crystal, space group, functional, remark, formation energy from the elements [eV atom⁻¹]
monoclinic AsBiGa₄In₂P₃Sb, C2, optB86b-vdW, doubtful: it includes the strain energy of another functional's geometry, -0.14
orthorhombic Li₂Se₃Si, Imm2, HSE06, -, -0.96
tetragonal B₂CIr₂Y, I4/mmm, MS2, -, -0.53
monoclinic Ge₂S₂SnTe₂, Cm, rev-vdW-DF2, -, -0.24
tetragonal CaMgSe₂, P4/mmm, vdW-DF-cx, -, -1.77
monoclinic Mn₆SSe₂Te₃, Pm, r2SCAN, not the ground state, -0.73
Mg3Sc3Au2, P-62m, PBEsol, -, -0.47
orthorhombic LaO₂ScSe₂, Aea2, HSE06, -, -2.55
tetragonal Al₇Ru, P4/mmm, PET-OMat-S (machine-learned potential), -, -0.17
HgZn4Se3Te2, R3m, LDA, doubtful: it includes the strain energy of another functional's geometry, -0.43
monoclinic AuCoNa₂O₄, Cm, HSE06, -, -1.08
orthorhombic Ir₃Mo₄Pt, Fmm2, SevenNet-l3i5 (machine-learned potential), -, -0.36
tetragonal Au₂ScSn, P4/mmm, HSE06, -, -0.53
tetragonal AlRh₂Ta, P4/mmm, r2SCAN+rVV10, -, -0.85
cubic AlNbTaTi, F4̄3m, r2SCAN, -, -0.19
monoclinic Al₂In₃N₃P₂, Cm, PBEsol, -, -0.33
hexagonal Sc₂Y, P6/mmm, LDA, -, 0.06
tetragonal Ba₃S₄Sr, P4/mmm, PBEsol, -, -2.14
monoclinic NbTaW₂, Pm, HSE06, -, -0.05
rhombohedral C₂Ge₃Sn₃, R3m, rSCAN, doubtful: it includes the strain energy of another functional's geometry, 0.47
monoclinic LaN₄Sr, C2, HSE06, doubtful: it includes the strain energy of another functional's geometry, -0.56
rhombohedral LiSbTe₂, R3̄m, PBEsol, -, -0.44
rhombohedral BZr₂, R3̄m, r2SCAN, -, -0.51
orthorhombic AlGe, Cmc2₁, LDA, -, 0.07